Formula & Case & Method & Remark & Oxygen K-edge absorption threshold shift ΔE relative to the same atom in the absence of the defect [eV] & O K-edge XAS centroid shift vs. the same atom in the defect-free structure [eV] \\
\hline
low-density amorphous structure of InGaZnO4 at 4.75 grams per cubic centimetre & O atom (neighbours In at 2.09 Å (which has 5 O), In at 2.14 Å (5 O), In at 2.22 Å (5 O), In at 2.32 Å (5 O); 2.66 Å from the defect) at an O vacancy (charge +2; the missing O was bonded to 3 In; nearest metals In at 2.3 Å, In at 2.5 Å, In at 2.7 Å, Ga at 3.2 Å and Ga at 3.6 Å) & r2SCAN with a full core hole & such values missed their lab check; a learned potential made the glass & -0.11 & -0.23 \\